Computed values

formula, functional, remark, work function [eV]
Cu(100) with Zn in a quarter of its top layer, r2SCAN+rVV10, the added element's arrangement is assumed, 4.55